Calculated properties

Al (space group Fm-3m, no. 225), La in solid solution / RPBE on r²SCAN geometries (remark: the same calculation in r2SCAN missed its lab check on differences between solutes) / equilibrium activation energy of diffusion by vacancies, from its most stable site 0.57 eV
amorphous In-Ga-Zn oxide (In:Ga:Zn = 3:2:1), In atom (bonded to 6 O; 3.85 Å from the defect) at an O vacancy holding two H (charge 0; as two H on metals; the missing O was bonded to 2 In and 1 Ga; nearest metals Ga at 2.0 Å, In at 2.0 Å, In at 2.2 Å, Ga at 3.2 Å and Ga at 3.4 Å) / DFT-r2SCAN (remark: not checked against measurements; a learned potential made the glass; with the core hole its sign may differ) / initial-state In 1s binding-energy shift (relative to its element's mean in the defect-free film) 0.06 eV / initial-state In 1s binding-energy shift (relative to the same atom without the defect) 0.01 eV
bare C54-TiSi2(001), Si atom (bonded to H, and to 2 Si and 2 Ti of the surface) of intact adsorbed SiH3, coverage 0.64 per nm² / r²SCAN+rVV10 (remark: the thin slab distorts; the surface is metastable, as it has a lower form) / bond length Si-H 1.48 Å / bond length Si-Si (to the surface) 2.33 Å / bond length Si-Ti (to the surface) 2.89 Å / height above the adsorbate-free surface's top heavy atom 1.6 Å
4H-SiC, boron dopant on a carbon site next to a chlorine dopant on a carbon site, 4H polytype, charge +1, spin 1/2, on the hexagonal site of C and the quasi-cubic site of C, about Cs symmetry, nucleus: B with 4 Si at 1.85 to 1.94 Å, part of the defect, 5.39 Å from the atom with the most spin / DFT-HSE06 (remark: in a test radical the isotropic part was over 25% off the all-electron value) / isotropic ¹¹B hyperfine coupling a -0.01 MHz / axial ¹¹B hyperfine coupling b (A∥ = a + 2b) 0.13 MHz
chlorine interstitial (Cl_i) in amorphous In-Ga oxide with In:Ga = 1:2 / DFT-r2SCAN (remark: a learned potential made the glass; not checked against measurements; a lower hop is often missed; one hop doesn't show how mobile it is) / standard deviation over sites of the lowest single-hop barrier (charge -1, Cl moves to another place) 0.53 eV
zinc blende InP, oxygen dopant on a phosphorus site next to an interstitial hydrogen atom, charge +2, Cs symmetry, local vibrational mode: the highest of 5, mainly a stretch of O-H / DFT-r2SCAN (remark: the structure may be metastable in r2SCAN) / isotope shift of the harmonic wavenumber (D in place of the defect's H) -984.1 cm-1 / harmonic H/D wavenumber ratio (D in place of the defect's H) 1.374 / isotope shift of the harmonic wavenumber (¹⁸O in place of ¹⁶O at the defect's O) -11.8 cm-1
gas-phase ion-pair formation e⁻ + B(CH2tBu)Cl2 → BCl2⁻ + CH2tBu⁺ (rearranged) + e⁻ / CCSD(T)//ωB97X-D3(BJ) (remark: not checked against measurements) / thermochemical threshold energy at 0 K 9.57 eV
interstitial La atom in porous organosilicate glass (SiCOH) with two methyls per three Si atoms, charge state +1, averaged over the lowest-energy site in each cell / DFT-r2SCAN (remark: the glass is a bond-switching model) / Bader charge of La 2.17 e / net spin moment 0.0 μB
Ni₂Al₃ (space group P-3m1, no. 164), sulfur hopping between interstitial positions, equilibrium site S in place of an ejected Ni, saddle of highest energy on the (001) in-plane path, S with 5 nearest Ni and 4 nearest Al, host Al moved off lattice sites / DFT-r2SCAN / Bader charge of S -0.98 e / Bader volume of S 18.4 Å³
Rh–CH₂CHCHCH₂ bond cleavage in adsorbed Rh(CH₂CHCHCH₂), giving Rh* + CH₂CHCHCH₂*, on Rh(100) / harmonic transition-state theory on optB88-vdW//rev-vdW-DF2 (remark: the same calculation in rev-vdW-DF2 missed its lab check on barriers) / log10 of the forward rate constant in s⁻¹ (200 °C) 9.6 / log10 of the forward rate constant in s⁻¹ (300 °C) 10.1 / log10 of the forward rate constant in s⁻¹ (400 °C) 10.5 / log10 of the backward rate constant in s⁻¹ (300 °C, per site at unit coverages) 8.7
hydrolysis of the Si–Ge bond in the SiGe cluster model SiF₃-Ge(GeH₃)₃ by H2O in aqueous solution, in neat water with 3 additional explicit waters, associative route / ωB97M-V/SMD//B3LYP-D4 (remark: this method missed its lab check; in ωB97M-V/SMD it lies below a neighboring minimum, so is no barrier from that side) / Gibbs energy of the third transition state relative to the separated reactants (H transfer, 25 °C) 48.2 kJ/mol
cubic GaAs, silicon dopant on an arsenic site next to a vacancy on the arsenic sublattice, most stable geometry for each charge state / DFT-r2SCAN (remark: the pair may not be bound) / relaxation volume (charge -2, Fermi level at the valence band top) -26.3 Å³ / relaxation volume (charge -2, Fermi level at the conduction band bottom) -61.8 Å³ / slope of the formation energy with tensile biaxial strain in the (001) plane (charge -2, Fermi level at the valence band top, minimum over orientations) 44 meV/% / slope of the formation energy with tensile biaxial strain in the (001) plane (charge -2, Fermi level at the valence band top, maximum over orientations) 322 meV/% / slope of the formation energy with tensile strain under uniaxial stress along [110] (charge -2, Fermi level at the valence band top, minimum over orientations) 14 meV/% / slope of the formation energy with tensile strain under uniaxial stress along [110] (charge -2, Fermi level at the valence band top, maximum over orientations) 165 meV/%